DFT results

- MgAgZn (Imma): DFT-r2SCAN cell volume per atom 17.4 A^3/atom